Computed values

Formula & Symmetry & Case & Theory & Intrinsic resistivity at 300 K [μΩ cm] & lab value \\
\hline
HfZr$_{2}$Cu & P4/mmm & at the lattice parameters of HfZr$_{2}$Ag & DFT-PBEsol & 41.0 & - \\
TaWMo2As4 & Pmm2 & - & DFT-PBEsol & 25.4 & - \\
WCuAl & Imma & - & DFT-PBEsol & 28.7 & - \\
rhombohedral LaCuO$_{3}$ & - & - & DFT-r2SCAN & 27.6 & - \\
rutile IrO$_{2}$ & - & - & DFT-PBEsol & 7.9 & resistivity 49 μΩ cm (rutile, 300 K) \\
Ag2CuIn & Pmmm & - & DFT-PBEsol & 6.4 & - \\
Pd & Fm-3m & +1.2% uniaxial strain along [110] & DFT-PBEsol & 8.1 & unstrained Pd (fcc, Fm-3m): resistivity 10.8 μΩ cm (273 K) \\
CoCuAl$_{5}$ & Cm & - & DFT-PBEsol & 20.1 & - \\